Computed values

[r²SCAN+SOC] TiV2WN2 (Imm2), (010) surface, 4.2 Å film (remark: doubtful: it includes the strain energy of another functional's geometry): surface energy = 1.99 J/m2
[LAK] Y7ScO12 (Pm) (remark: doubtful: it includes the strain energy of another functional's geometry): formation energy = -3.78 eV/atom